1. BaLa4Ti4O15 (P-3c1): r²SCAN shear modulus 83 GPa, modulus of elasticity 213 GPa
2. Cs3YSb2 (Ibam): r²SCAN bulk modulus K 12 GPa
3. Cu6Pd3Te5 (No. 139): r2SCAN+rVV10 density 8.56 g/cm3, ΔE vs. competing phases 95 meV per atom, atomization energy per atom 3.73 eV/atom, DOS at the Fermi level 0.44 per eV per atom
4. Nd4Zn12PbSnGe4 (No. 25): r2SCAN, quasi-harmonic to first order r2SCAN-calculated average linear thermal expansivity at T = 300 K 18.8 10⁻⁶/K, average Grüneisen parameter at 300 K (r2SCAN) 2.06, (∂P/∂T)_V at 300 K (r2SCAN) 4.20 MPa/K
5. LiSc2InS4 (R-3m): r²SCAN shear modulus 34 GPa, modulus of elasticity 85 GPa
6. Ca6La6ScGa6Al6Hf6SbO48 (No. 1): r²SCAN heat of formation -3.27 eV/atom
7. Zr2TiS3Cl3 (No. 59): r2SCAN+rVV10, for the best-conducting or the mean polarisation Epl of the lowest plasmon mode (best-conducting or average polarization) 1.96 eV
8. ScSbO4 (No. 30): r2SCAN, at 300 K with vibrations mean atomic volume at T = 300 K (r²SCAN, lattice vibrations included) 11.70 A^3/atom